[AM05] monoclinic Ga₃Al₂N₄Sb in Cm, no. 8: density of states N(E) averaged over approximately E_F ± 0.2 eV = 0.158 states/eV per atom